First-principles data

We ran DFT-r2SCAN on Ru substituting for Al at the Σ3 (111)[1-10] symmetric tilt grain boundary in CsCl-type NiAl (substituting on the most open Al site, one solute atom per 0.57 nm²) (remark: not checked against measurements) and found that its segregation energy from a substitutional site in bulk NiAl (negative if bound) is -0.62 eV.